Simulation summary

Ba3CaRh2O8 (P-3m1) / r2SCAN / enthalpy of formation: -1.99 eV/atom
Mg4GaIn5 (P4/mmm) / r2SCAN / enthalpy of formation: -0.09 eV/atom
CeCoNiAs2 (P4/nmm) / PBEsol / enthalpy of formation: -0.87 eV/atom
AgAu₃O₄ (P1) / SOGGA (remark: doubtful: it includes the strain energy of another functional's geometry) / enthalpy of formation: -0.07 eV/atom
TaMn₂S₆ (C2/m), spins ferromagnetic / rev-vdW-DF2 / enthalpy of formation: -0.87 eV/atom
Fe3RhNi8 (C2/m) / PBEsol / enthalpy of formation: -0.06 eV/atom
Mg₂AlBiO₆ (R3) / r2SCAN+rVV10 (remark: doubtful: it includes the strain energy of another functional's geometry) / enthalpy of formation: -2.43 eV/atom
Ag₂CdZrSSe₃ (Amm2) / MACE-MPA-0 (machine-learned potential) / enthalpy of formation: -0.58 eV/atom
LuLi₄ (I4/m) / r2SCAN / enthalpy of formation: 0.12 eV/atom
Ag₂MgCl₂Br₂ (Cmmm) / LDA / enthalpy of formation: -1.10 eV/atom
Nb₂TaIrO₈ (Imm2) / LDA (remark: doubtful: it includes the strain energy of another functional's geometry) / enthalpy of formation: -2.56 eV/atom
Sn₆S₂OTe₃ (C2/m) / HSE06 (remark: doubtful: it includes the strain energy of another functional's geometry) / enthalpy of formation: -0.28 eV/atom
ordered Mg₀.₈Hg₀.₂Se (R-3m) / BLYP (remark: doubtful: it includes the strain energy of another functional's geometry) / enthalpy of formation: -1.08 eV/atom
Mg₂GaSbN₄ (Pmn2₁) / PET-MAD-S 1.6 (machine-learned potential) / enthalpy of formation: -0.58 eV/atom
KBiNb₂O₆ (I-42m) / SevenNet-l3i5 (machine-learned potential) / enthalpy of formation: -2.04 eV/atom
NaPtO6I (P312) / r2SCAN / enthalpy of formation: -0.84 eV/atom